When SnO2 (space group P3221) is calculated with DD-r²SCANH, the theoretical band gap is 4.82 eV. Experimentally, SnO2 (phase not stated) has a band gap of 3.5 eV (approximate value, undoped n-type).
We ran HSE06 on LaY4Ta2O12 (space group Cm) (remark: doubtful: a missing or small moment may come from starting with too little spin, or none) and found that its theoretical band gap is 0.00 eV.